DFT results

| Compound | Space group | Theory | Result |
|---|---|---|---|
| B2 ZrZn | - | DFT-r2SCAN | 4d orbital population per Zr atom (occupied states) 3.5; centroid of the occupied Zr 4d PDOS (EF = 0) -1.73 eV; 3d orbital population per Zn atom (occupied states) 9.9; centroid of the occupied Zn 3d PDOS (EF = 0) -7.30 eV |
| F1 O7 Ru1 Ta2 | Cmmm, no. 65 | DFT-r2SCAN | 2p orbital population per F atom (occupied states) 5.5; centre of gravity of the occupied F 2p states with respect to the top of the valence band -5.02 eV |
| Ba4 O1 Sb2 | P2_1/m, no. 11 | r2SCAN+rVV10 | 5p orbital population per Ba atom (occupied states) 5.9; centre of gravity of the occupied Ba 5p states with respect to the top of the valence band -13.21 eV; 5s orbital population per Sb atom (occupied states) 1.8; centre of gravity of the occupied Sb 5s states with respect to the top of the valence band -7.62 eV; 5p orbital population per Sb atom (occupied states) 4.8; centre of gravity of the occupied Sb 5p states with respect to the top of the valence band -0.79 eV |
| Hg1 Mg3 Po4 | P-43m, no. 215 | r2SCAN+rVV10 | 5d orbital population per Hg atom (occupied states) 10; centre of gravity of the occupied Hg 5d states with respect to the top of the valence band -6.41 eV; 6p orbital population per Po atom (occupied states) 5.2; centre of gravity of the occupied Po 6p states with respect to the top of the valence band -1.63 eV |
| Ag1 La2 O1 Sc1 | P4/mmm, no. 123 | DFT-r2SCAN | 4d orbital population per Ag atom (occupied states) 9.7; centroid of the occupied Ag 4d PDOS (EF = 0) -4.74 eV; 2p orbital population per O atom (occupied states) 4.8; centroid of the occupied O 2p PDOS (EF = 0) -5.92 eV |
| LaMg2Cu2 | C2/m | DFT-r2SCAN | 5d orbital population per La atom (occupied states) 2.7; centroid of the occupied La 5d PDOS (EF = 0) -1.92 eV; 4f orbital population per La atom (occupied states) 0.2; centroid of the occupied La 4f PDOS (EF = 0) -1.60 eV; 3d orbital population per Cu atom (occupied states) 9.8; centroid of the occupied Cu 3d PDOS (EF = 0) -3.30 eV |
| Au2 In3 Pd1 Sc3 | P-62m, no. 189 | DFT-r2SCAN | 3d orbital population per Sc atom (occupied states) 1.8; centroid of the occupied Sc 3d PDOS (EF = 0) -2.06 eV; 4d orbital population per Pd atom (occupied states) 9.3; centroid of the occupied Pd 4d PDOS (EF = 0) -3.57 eV; 5d orbital population per Au atom (occupied states) 9.5; centroid of the occupied Au 5d PDOS (EF = 0) -5.26 eV |
| S1 Se3 U2 | C2/m, no. 12 | r2SCAN+rVV10 | 6d orbital population per U atom (occupied states) 2.3; 5f orbital population per U atom (occupied states) 2.9; centre of gravity of the occupied U 5f states with respect to the top of the valence band -1.01 eV; 4p orbital population per Se atom (occupied states) 4.3; centre of gravity of the occupied Se 4p states with respect to the top of the valence band -2.62 eV; 3p orbital population per S atom (occupied states) 4.3 |
| ScAgAu4 | C2/m | DFT-r2SCAN | 3d orbital population per Sc atom (occupied states) 1.9; centroid of the occupied Sc 3d PDOS (EF = 0) -2.87 eV; 4d orbital population per Ag atom (occupied states) 9.8; centroid of the occupied Ag 4d PDOS (EF = 0) -4.60 eV; 5d orbital population per Au atom (occupied states) 9.7; centroid of the occupied Au 5d PDOS (EF = 0) -4.59 eV |
| Hg1 I6 In2 Rb2 | P-1, no. 2 | r2SCAN+rVV10 | 5p orbital population per In atom (occupied states) 1.7; 5p orbital population per I atom (occupied states) 5.4; centre of gravity of the occupied I 5p states with respect to the top of the valence band -1.62 eV |
| Ag9 Ba1 In4 | I4/mcm, no. 140 | DFT-r2SCAN | 5p orbital population per Ba atom (occupied states) 6.0; centroid of the occupied Ba 5p PDOS (EF = 0) -14.03 eV; 4d orbital population per Ag atom (occupied states) 9.8; centroid of the occupied Ag 4d PDOS (EF = 0) -4.91 eV; 5s orbital population per In atom (occupied states) 1.4; centroid of the occupied In 5s PDOS (EF = 0) -5.62 eV |
| Cu2 K1 Mg2 O12 V3 | C2/c, no. 15 | r2SCAN+U | 2p orbital population per O atom (occupied states) 5.0; centre of gravity of the occupied O 2p states with respect to the top of the valence band -2.46 eV |
| B2 Fe5 Ge1 | I4/mcm, no. 140 | DFT-r2SCAN | 2p orbital population per B atom (occupied states) 2.8; centroid of the occupied B 2p PDOS (EF = 0) -4.95 eV |
| Ga1 Sn2 Y3 | Pnma, no. 62 | DFT-r2SCAN | 5s orbital population per Sn atom (occupied states) 1.3; centroid of the occupied Sn 5s PDOS (EF = 0) -7.71 eV; 5p orbital population per Sn atom (occupied states) 3.0; centroid of the occupied Sn 5p PDOS (EF = 0) -2.44 eV |
| Ca2 Ge3 Ni4 P1 | P4mm, no. 99 | DFT-r2SCAN | 3p orbital population per P atom (occupied states) 4.0; centroid of the occupied P 3p PDOS (EF = 0) -4.46 eV |
| Al2 Au1 Ba1 Ge1 | I4mm, no. 107 | DFT-r2SCAN | 4s orbital population per Ge atom (occupied states) 1.5; centroid of the occupied Ge 4s PDOS (EF = 0) -8.46 eV; 4p orbital population per Ge atom (occupied states) 3.3; centroid of the occupied Ge 4p PDOS (EF = 0) -2.82 eV |
| As2 Ca4 Sb1 | I-42d, no. 122 | r2SCAN+rVV10 | 5s orbital population per Sb atom (occupied states) 1.8; centroid of the occupied Sb 5s PDOS (EF = 0) -8.30 eV; 5p orbital population per Sb atom (occupied states) 4.7; centroid of the occupied Sb 5p PDOS (EF = 0) -1.29 eV; 4s orbital population per As atom (occupied states) 1.8; centroid of the occupied As 4s PDOS (EF = 0) -9.44 eV |
| orthorhombic silicon monophosphide | Cmc2_1, no. 36 | r2SCAN+rVV10 | 3p orbital population per Si atom (occupied states) 2.5; 3p orbital population per P atom (occupied states) 3.6; centre of gravity of the occupied P 3p states with respect to the top of the valence band -3.34 eV |
| Co1 Fe1 Ga2 | P4/mmm, no. 123 | DFT-r2SCAN | 3d orbital population per Fe atom (occupied states) 6.9; centroid of the occupied Fe 3d PDOS (EF = 0) -2.51 eV; 3d orbital population per Co atom (occupied states) 8.0; centroid of the occupied Co 3d PDOS (EF = 0) -1.62 eV; 4s orbital population per Ga atom (occupied states) 1.1; centroid of the occupied Ga 4s PDOS (EF = 0) -7.77 eV |
| HfPdCuAl | P-6m2 | DFT-r2SCAN | 3p orbital population per Al atom (occupied states) 2.5; centroid of the occupied Al 3p PDOS (EF = 0) -3.05 eV |
| Yb(CH3ON)2(HCO2)3 | C2, no. 5 | DFT-r2SCAN | 2p orbital population per N atom (occupied states) 4.1; centre of gravity of the occupied N 2p states with respect to the top of the valence band -5.33 eV; 1s orbital population per H atom (occupied states) 0.7; centre of gravity of the occupied H 1s states with respect to the top of the valence band -6.13 eV; 5d orbital population per Yb atom (occupied states) 1.1; centre of gravity of the occupied Yb 5d states with respect to the top of the valence band -4.48 eV |
| Ba1 Ni2 P3 | Cmcm, no. 63 | DFT-r2SCAN | 5p orbital population per Ba atom (occupied states) 6.0; centroid of the occupied Ba 5p PDOS (EF = 0) -13.37 eV; 3d orbital population per Ni atom (occupied states) 8.8; centroid of the occupied Ni 3d PDOS (EF = 0) -2.55 eV; 3p orbital population per P atom (occupied states) 3.9; centroid of the occupied P 3p PDOS (EF = 0) -3.75 eV |
| Ag1 In1 Mg1 Pd1 | F-43m, no. 216 | DFT-r2SCAN | 4d orbital population per Pd atom (occupied states) 9.5; centroid of the occupied Pd 4d PDOS (EF = 0) -3.10 eV; 4d orbital population per Ag atom (occupied states) 9.8; centroid of the occupied Ag 4d PDOS (EF = 0) -5.59 eV; 5s orbital population per In atom (occupied states) 1.3; centroid of the occupied In 5s PDOS (EF = 0) -6.33 eV |
| BaFeGe2 | C2/m | DFT-r2SCAN | 5p orbital population per Ba atom (occupied states) 6.0; centroid of the occupied Ba 5p PDOS (EF = 0) -13.19 eV; 3d orbital population per Fe atom (occupied states) 6.6; centroid of the occupied Fe 3d PDOS (EF = 0) -2.99 eV; 4s orbital population per Ge atom (occupied states) 1.6; centroid of the occupied Ge 4s PDOS (EF = 0) -8.28 eV |
| B5 Nd1 Ni1 O10 | P2_1/c, no. 14 | r2SCAN+U | 5d orbital population per Nd atom (occupied states) 1.1; centre of gravity of the occupied Nd 5d states with respect to the top of the valence band -2.99 eV; 3d orbital population per Ni atom (occupied states) 8.2; centre of gravity of the occupied Ni 3d states with respect to the top of the valence band -2.46 eV; 2p orbital population per B atom (occupied states) 1.1; centre of gravity of the occupied B 2p states with respect to the top of the valence band -5.33 eV |
| Ba2 Ga1 In1 Se5 | Cmc2_1, no. 36 | r2SCAN+rVV10 | 5p orbital population per Ba atom (occupied states) 6.0; centre of gravity of the occupied Ba 5p states with respect to the top of the valence band -12.14 eV; 5s orbital population per In atom (occupied states) 1.0; centre of gravity of the occupied In 5s states with respect to the top of the valence band -5.43 eV; 5p orbital population per In atom (occupied states) 1.6; 4s orbital population per Ga atom (occupied states) 1.0 |
| Ga6 Ir4 Y1 | P-6m2, no. 187 | DFT-r2SCAN | 4d orbital population per Y atom (occupied states) 1.9; centroid of the occupied Y 4d PDOS (EF = 0) -2.78 eV; 5d orbital population per Ir atom (occupied states) 8.1; centroid of the occupied Ir 5d PDOS (EF = 0) -2.85 eV; 4s orbital population per Ga atom (occupied states) 1.1; centroid of the occupied Ga 4s PDOS (EF = 0) -7.01 eV |
| CH3CsN2O | P2_12_12_1, no. 19 | r2SCAN+rVV10 | 2p orbital population per N atom (occupied states) 4.2; centre of gravity of the occupied N 2p states with respect to the top of the valence band -3.66 eV; 1s orbital population per H atom (occupied states) 0.5; centre of gravity of the occupied H 1s states with respect to the top of the valence band -7.15 eV |
| Ga3 La2 Pt4 Sb1 | P-4m2, no. 115 | DFT-r2SCAN | 4s orbital population per Ga atom (occupied states) 1.2; centroid of the occupied Ga 4s PDOS (EF = 0) -6.90 eV; 4p orbital population per Ga atom (occupied states) 2.1; centroid of the occupied Ga 4p PDOS (EF = 0) -3.36 eV; 5s orbital population per Sb atom (occupied states) 1.5; centroid of the occupied Sb 5s PDOS (EF = 0) -10.43 eV |
| Cs1 F6 Ga1 Sr1 | P312, no. 149 | DFT-r2SCAN | 2p orbital population per F atom (occupied states) 5.7; centre of gravity of the occupied F 2p states with respect to the top of the valence band -0.96 eV |
| Zr4AuGa | P4/mcc | DFT-r2SCAN | 4p orbital population per Ga atom (occupied states) 2.5; centroid of the occupied Ga 4p PDOS (EF = 0) -2.10 eV |
| Co1 Ni2 Sc3 | Cmmm, no. 65 | DFT-r2SCAN | 3d orbital population per Sc atom (occupied states) 2.0; centroid of the occupied Sc 3d PDOS (EF = 0) -2.10 eV; 3d orbital population per Co atom (occupied states) 7.9; centroid of the occupied Co 3d PDOS (EF = 0) -2.06 eV; 3d orbital population per Ni atom (occupied states) 8.9; centroid of the occupied Ni 3d PDOS (EF = 0) -2.19 eV |